Computed values

1. clean (010) face of orthorhombic NiSi (Pnma, shortest axis b), surface Ni atom (bonded to 4 Si, and to F of the adsorbate; 0.1 Å above the adsorbate-free surface's top heavy atom) beside intact adsorbed MoF6, areal coverage of 0.89 per square nanometer: PBEsol ΔSCF on r²SCAN+rVV10 geometries (remark: its lab check passed, but had no case like this; the thin slab distorts; the surface is metastable, as it has a lower form; partly dissociated, with a bond stretched by over 18%; at best metastable, as a reacted form is lower) core-level Ni 2p3/2 binding-energy shift (relative to the substrate's own line) -0.94 eV